Simulation summary

| formula | case | theory | remark | result |
|---|---|---|---|---|
| antipolar Pbca HfO$_2$ (210) slab in vacuum (12 cation layers) | indexed with a = 10.0 Å, b = 5.2 Å, c = 5.0 Å, no adsorbates | one-shot HSE06 on r²SCAN+rVV10 orbitals and geometries | this method missed its lab check; the k-mesh can miss a band edge | ionisation potential from the bulk valence band maximum averaged over the two faces 7.16 eV |
| freestanding (010)-oriented ZrO$_2$ thin film 6 cation layers thick, cut from the ferroelectric orthorhombic Pca2_1 phase | polar along c, peroxide formed by adding 2 O to each face of the 27 Å² cell | r²SCAN+rVV10 | the same calculation in HSE06 missed its lab check; the k-mesh can miss a band edge | ionisation potential from the bulk valence band maximum averaged over the two faces 9.32 eV |
| free-standing (101) slab of tetragonal (P42/nmc) Hf$_{0.5}$Zr$_{0.5}$O$_2$ with 5 cation layers | orientation given in the axes of a 3.6 × 3.6 × 5.2 Å cell, Hf planes alternating with Zr planes, 3 H$_2$O per surface, in-plane cell area 45 Å² | one-shot HSE06 on r²SCAN+rVV10 orbitals and geometries | this method missed its lab check; it may have no barrier to the lower form; sensitive to the arrangement of H; only metastable; the k-mesh can miss a band edge | ionisation energy from the bulk band edge (face with the higher vacuum level) 7.21 eV; bulk-based ionization potential (IP) of the surface with lower E$_{vac}$ 6.92 eV |